tetragonal RbLiSe in P4/nmm, tetragonal by r2SCAN+rVV10 => formation energy -1.39 eV per atom
Cs6Rb3GdTe6 in P1 by PBE => formation energy -1.08 eV per atom
monoclinic (H$_{3}$O)KSO$_{4}$ in P2$_{1}$/c, monoclinic by r2SCANh => formation energy -1.47 eV per atom
K2NiI6 in P4/mnc by r2SCAN+rVV10 => formation energy -0.79 eV per atom
MgFe2As2 in P2/c by r2SCAN => formation energy -0.24 eV per atom
ThFe2Si2 in Fmmm by r2SCAN => formation energy -0.37 eV per atom
trigonal Tm$_{2}$YbCO$_{2}$ in P-3m1, trigonal by r2SCAN => formation energy -2.45 eV per atom
monoclinic Ta$_{4}$Co$_{5}$Si$_{3}$ in C2/m, monoclinic by r2SCAN => formation energy -0.49 eV per atom
tetragonal KBa$_{4}$Sb$_{3}$O in I4/mcm, tetragonal by PBE => formation energy -1.35 eV per atom
orthorhombic TiMnCo in Imma, orthorhombic by PBE => formation energy -0.29 eV per atom
monoclinic CrTcF$_{8}$ in C2/c, monoclinic by r2SCAN => formation energy -2.49 eV per atom
orthorhombic Hf$_{2}$Sn$_{2}$Se$_{5}$S in Pmn2$_{1}$, orthorhombic by HSE06+D3 => formation energy -1.13 eV per atom
trigonal ordered Ge$_{1.5}$Si$_{0.5}$I$_{3}$ in P3m1, trigonal by r2SCAN+rVV10 => formation energy -0.24 eV per atom
tetragonal lithium hydroxide in P4/nmm, tetragonal by r2SCAN+rVV10 => formation energy -1.66 eV per atom; vs measured: formation enthalpy = -487.23 kJ/mol (298 K)
Cd2AuScTe4 in R-3m by r2SCAN => formation energy -0.68 eV per atom
BeCO3 in P63/m by r2SCAN+rVV10 => formation energy -1.95 eV per atom; vs measured: BeCO3 (phase not stated): formation enthalpy = -1024 kJ/mol, or -2.123 eV/atom